Computed values

Mn on free-standing pristine graphene under +2% biaxial strain (tensile)
functional: r2SCAN+rVV10
remark: this method missed its lab check; may not be converged
binding energy (at its deepest site, against the free atom, positive if bound): 0.58 eV
energy relative to the free atom (at the transition state for passing through): 7.07 eV
energy relative to bulk Mn (at its deepest site): 2.87 eV
energy relative to bulk Mn (at the transition state for passing through): 10.53 eV

Nb single atom + 2 V_Se (adjacent, both top layer) in free-standing 1H-WSe2 monolayer
functional: rev-vdW-DF2 on r2SCAN+rVV10 geometries
remark: the same calculation in r2SCAN+rVV10 missed its lab check
binding energy (at its deepest site, against the free atom, positive if bound): 6.37 eV
energy relative to an adatom on the pristine sheet (at its deepest site): -4.39 eV

ruthenium in #194, substitutional-interstitial Cu-O pair (Cu on the Ru site), 96-atom host supercell, defects separated by 1.86 Å, no host atom adjacent to both, 3 ruthenium atoms next to the oxygen
functional: r²SCAN
remark: not checked against measurements; the interaction reaches far, so further shells and periodic images may matter
binding energy (positive if they attract): 0.218 eV

In on free-standing pristine graphene under +2% biaxial strain (tensile)
functional: RPBE on r2SCAN+rVV10 geometries
remark: the same calculation in r2SCAN+rVV10 missed its lab check; may not be converged
binding energy (at its deepest site, against the free atom, positive if bound): 0.55 eV
energy relative to the free atom (at the transition state for passing through): 10.73 eV

NiSi in Pnma, As-H pair (As on Si's site and interstitial H), MnP type structure, 96-site supercell, 2.61 Å apart, sharing 2 host neighbours, H beside 3 Ni and 2 Si
functional: RPBE on rescaled r2SCAN geometries
remark: not checked against measurements
binding energy (positive if they attract): -0.034 eV

one S atom on free-standing monolayer h-BN with a single B vacancy whose 3 rim atoms are replaced by O
functional: RPBE-D3(0) on r2SCAN+rVV10 geometries
remark: barely checked against measurements
binding energy (at its deepest site, against the free atom, positive if bound): 0.74 eV
energy relative to an adatom on the pristine sheet (at its deepest site): -0.02 eV

single Ca atom on freestanding monolayer 1H-WSe2 with an O_Se substitutional defect in the upper face
functional: r2SCAN+rVV10
remark: this method missed its lab check
binding energy (at its deepest site, against the free atom, positive if bound): 1.96 eV
energy relative to the free atom (at the transition state for passing through): 2.62 eV
energy relative to bulk Ca (at its deepest site): 0.27 eV
energy relative to bulk Ca (at the transition state for passing through): 4.86 eV
energy relative to an adatom on the pristine sheet (at its deepest site): -0.99 eV
energy relative to an adatom on the pristine sheet (at the transition state for passing through): 3.59 eV

single Zr atom on freestanding monolayer 1H-MoTe2 with an O_Te substitutional defect in the upper face
functional: HSE06+rVV10 on r2SCAN+rVV10 geometries
remark: the same calculation in r2SCAN+rVV10 missed its lab check; at its deepest site the atom has taken the place of one Mo, which it pushed off
binding energy (at its deepest site, against the free atom, positive if bound): 7.33 eV
energy relative to an adatom on the pristine sheet (at its deepest site): -4.75 eV

Cu in Fm-3m, Al-W pair (Al on Cu's site and W on Cu's site), 108-site supercell
functional: r²SCAN
remark: this method missed its lab check on indium's pairs in Cu and Ag; may not be converged with the k-mesh
binding energy (of the most stable configuration found, positive if they attract): 0.043 eV

molybdenum in #229, substitutional-interstitial Mn-O pair (Mn on the Mo site), supercell, N_sites = 108
functional: RPBE on rescaled r2SCAN geometries
remark: not checked against measurements; the functionals find different magnetic states
binding energy (of the most stable configuration found, positive if they attract): 0.797 eV

one Cr atom on free-standing pristine monolayer 1H-WSe2, at 4% biaxial tension
functional: HSE06+rVV10 on r2SCAN+rVV10 geometries
remark: the same calculation in r2SCAN+rVV10 missed its lab check
binding energy (at its deepest site, against the free atom, positive if bound): 0.71 eV

cobalt in #225, substitutional-interstitial Cu-C pair (Cu on the Co site), 108-site supercell, pair separation 3.04 Å, 3 common host neighbors, C coordinated by 6 Co
functional: PBEsol on rescaled r2SCAN geometries
remark: not checked against measurements
binding energy (positive if they attract): 0.047 eV